Computed values

(001) Ti2ZnO surface (#63), 6.2 Å thick by DFT-r2SCAN → mean density of states in a window of roughly ±0.2 eV centred on EF 0.696 states/eV per atom
(11-20) delta-Al3Ni2 surface (#164), 6.0 Å thick by DFT-HSE06 (remark: doubtful) → mean density of states in a window of roughly ±0.2 eV centred on EF 0.372 states/eV per atom
CaCu4P2 (P42/mnm), (001) surface, 5.6 Å film by SOGGA → mean density of states in a window of roughly ±0.2 eV centred on EF 0.335 states/eV per atom
YHfN2 (#166) by optB88-vdW → mean density of states in a window of roughly ±0.2 eV centred on EF 0.219 states/eV per atom, mean Fermi velocity ⟨vF⟩ 8.885 10⁵ m/s
Co3PdNi2 (P4/mmm), (101) surface, 9.8 Å film by vdW-DF2 → mean density of states in a window of roughly ±0.2 eV centred on EF 1.309 states/eV per atom, spin polarisation in the vicinity of the Fermi level -78.98 %, maximum atom-resolved spin moment 1.923 μB
(001) Sc3Zr2Co2 surface (#12), 14.9 Å thick by BEEF-vdW → mean density of states in a window of roughly ±0.2 eV centred on EF 1.354 states/eV per atom
(100) Sc4CNO2 surface (#139), 6.7 Å thick by vdW-DF-C09 → mean density of states in a window of roughly ±0.2 eV centred on EF 0.210 states/eV per atom
RuIr2Co2, (0001) surface slab, film thickness ~10 Å, plane indexed on the ordered lattice, Ag replacing the outermost Ir atoms by DFT-PBEsol → mean density of states in a window of roughly ±0.2 eV centred on EF 1.018 states/eV per atom, spin polarisation in the vicinity of the Fermi level -32.85 %, maximum atom-resolved spin moment 1.236 μB